Relaxed structures from a DFT study of the aqueous cleavage of the Ge-Ge bond of GeH2(GeH3)-GeH3 (a cluster model of germanium) by water; no further explicit waters

They can include metastable forms and fragments. Learned potentials proposed many of the starting structures.

The reactants' complex (3 Ge, 10 H and 1 O atoms, singlet), relaxed in B3LYP-D4 in a continuum of water:
14
pbc="F F F"
Ge -0.062 -1.99 -0.696
Ge -1.217 -0.071 0.261
Ge 0.183 1.045 1.912
O 1.3 1.578 -2.055
H -0.914 -2.691 -1.775
H 0.275 -3.021 0.401
H 1.264 -1.543 -1.351
H -2.538 -0.53 0.919
H -1.587 0.924 -0.864
H -0.497 2.318 2.463
H 0.466 0.101 3.1
H 1.534 1.451 1.289
H 1.406 0.647 -1.803
H 0.387 1.782 -1.8

The products' complex (3 Ge, 10 H and 1 O atoms, singlet), relaxed in B3LYP-D4 in a continuum of water:
14
pbc="F F F"
Ge -0.231 -1.531 1.421
Ge -1.845 0.133 0.667
Ge 1.908 1.09 -1.254
O -1.953 0.105 -1.165
H -0.577 -2.905 0.813
H -0.275 -1.641 2.959
H 1.194 -1.14 0.992
H -1.479 1.574 1.087
H -3.296 -0.185 1.073
H 2.371 2.131 -2.289
H 3.134 0.401 -0.632
H 1.088 1.784 -0.154
H -1.07 0.15 -1.565
H 1.032 0.034 -1.954
